Q: What does r²SCAN+rVV10 give for CsTmCoS3 (space group Cmcm) (remark: without LO-TO splitting)?
A: The top zone-centre optical mode is 337 cm^-1.

Task: estimate the r²SCAN+rVV10 result for rhombohedral La1 Li3 Te3 (space group R-3) (remark: without LO-TO splitting).
Answer: top zone-centre optical mode 332 cm^-1

Q: What does r2SCAN give for ZrNiAl-type LaPdSn (remark: without LO-TO splitting)?
A: The top zone-centre optical mode is 167 cm^-1.

Task: estimate the r2SCAN result for rhombohedral B4 Ba1 O12 Y3 (space group R32) (remark: without LO-TO splitting).
Answer: top zone-centre optical mode 1263 cm^-1

Task: estimate the r2SCAN result for hexagonal Ba5 Cl2 O9 Ru2 (space group P6<sub>3</sub>/mmc) (remark: without LO-TO splitting).
Answer: top zone-centre optical mode 765 cm^-1

Q: What does r2SCAN give for monoclinic Ag1 Cu2 O10 S2 (space group C2/m) (remark: has imaginary modes; without LO-TO splitting)?
A: The top zone-centre optical mode is 1241 cm^-1.

Q: What does r²SCAN+rVV10 give for orthorhombic As2 Ge1 Te4 (space group Pnma) (remark: without LO-TO splitting)?
A: The top zone-centre optical mode is 202 cm^-1.

Task: estimate the r²SCAN+U result for triclinic Mg2 Mn1 O6 Sb1 (space group P1) (remark: without LO-TO splitting).
Answer: top zone-centre optical mode 710 cm^-1

Task: estimate the r²SCAN+U result for Rb2NaCrF6 (space group Fm-3m) (remark: without LO-TO splitting).
Answer: top zone-centre optical mode 536 cm^-1

Q: What does r2SCAN give for TaCo2B4 (space group Immm) (remark: without LO-TO splitting)?
A: The top zone-centre optical mode is 822 cm^-1.

Task: estimate the r²SCAN+rVV10 result for Mn2TiS6 (space group P-3m1) (remark: has imaginary modes; without LO-TO splitting).
Answer: top zone-centre optical mode 405 cm^-1

Q: What does r2SCAN give for cubic Fe1 V3 (space group Pm-3n) (remark: without LO-TO splitting)?
A: The top zone-centre optical mode is 348 cm^-1.